First-principles data

Q: What does PET-OMat-S (machine-learned potential) give for As1 B4 P3 (space group No. 121)?
A: The formation energy is -0.31 eV per atom.